Crystal & Symmetry & Case & Theory & Remark & Result \\
\hline
T′-La2CuO4 & I4/mmm & - & PBEsol+SOC & - & electronic DOS in a window of about ±0.2 eV centered on the Fermi energy 0.135 states/eV per atom \\
orthorhombic V2CrSi6 & C222 & (100) plane strained biaxially by +3% & WC & - & electronic DOS in a window of about ±0.2 eV centered on the Fermi energy 0.635 states/eV per atom \\
trigonal TlGaSTe & P3m1 & (0001) plane strained biaxially by +2% & r2SCAN+D3(BJ) & - & electronic DOS in a window of about ±0.2 eV centered on the Fermi energy 0.067 states/eV per atom; total energy per atom referenced to zero strain 4.935 meV/atom; mean in-plane normal stress in the tension-positive convention 1.395 GPa \\
CsCl-type RhIn & Pm-3m & (001) plane strained biaxially by +3% & DFT (PBEsol) & - & electronic DOS in a window of about ±0.2 eV centered on the Fermi energy 0.530 states/eV per atom; mean carrier speed at the Fermi energy 4.234 10⁵ m/s; total energy per atom referenced to zero strain 10.90 meV/atom; mean in-plane normal stress in the tension-positive convention 5.154 GPa \\
rhombohedral Au5Sn & R32 & (0001) plane strained biaxially by -1.5% & r2SCAN+rVV10 & doubtful: the k-mesh, or the interpolation on it, may be too coarse & electronic DOS in a window of about ±0.2 eV centered on the Fermi energy 0.254 states/eV per atom \\
W3Au & Pm-3n & +1.6% uniaxial strain along [111] & r2SCAN+SOC & doubtful & electronic DOS in a window of about ±0.2 eV centered on the Fermi energy 0.646 states/eV per atom \\
cubic Ba2HfNbO6 & Fm-3m & (111) plane strained biaxially by +2% & DFT (r2SCAN) & - & electronic DOS in a window of about ±0.2 eV centered on the Fermi energy 0.250 states/eV per atom; mean in-plane normal stress in the tension-positive convention 6.111 GPa \\
tetragonal Zr5Au3 & P4/mmm & - & hybrid DFT (HSE06) & - & electronic DOS in a window of about ±0.2 eV centered on the Fermi energy 0.575 states/eV per atom \\
V2MoAl & P42/mmc & -1.5% uniaxial strain along [110], other dimensions held & DFT-LDA & - & electronic DOS in a window of about ±0.2 eV centered on the Fermi energy 1.412 states/eV per atom \\
Nb2Ti4Ta3 & P-3m1 & on the lattice of Nb2Ti4Mo3 & DFT (r2SCAN) & - & electronic DOS in a window of about ±0.2 eV centered on the Fermi energy 1.528 states/eV per atom \\
rhombohedral TaWTi3C5 & R3m & - & mBEEF & - & electronic DOS in a window of about ±0.2 eV centered on the Fermi energy 0.292 states/eV per atom \\
tetragonal LuLiSn2 & P4/nmm & - & DFT (PBEsol) & - & electronic DOS in a window of about ±0.2 eV centered on the Fermi energy 0.493 states/eV per atom \\
trigonal Hf5Mo4 & P-3m1 & - & r2SCAN+SOC & - & electronic DOS in a window of about ±0.2 eV centered on the Fermi energy 1.026 states/eV per atom \\
orthorhombic RhNiPd4 & Amm2 & - & vdW-DF2 & - & electronic DOS in a window of about ±0.2 eV centered on the Fermi energy 1.704 states/eV per atom; spin polarisation of the electronic states near the Fermi level -58.74 %; highest spin magnetic moment among all atomic sites 1.207 μ_B \\
β1-Cu3Al & Fm-3m & - & r2SCAN+D3(BJ) & - & electronic DOS in a window of about ±0.2 eV centered on the Fermi energy 0.254 states/eV per atom; mean carrier speed at the Fermi energy 12.30 10⁵ m/s \\
cubic arsenic(II) sulfide & Fm-3m & under an applied pressure of 4.5 GPa & DFT (r2SCAN) & - & electronic DOS in a window of about ±0.2 eV centered on the Fermi energy 0.529 states/eV per atom; mean carrier speed at the Fermi energy 12.92 10⁵ m/s \\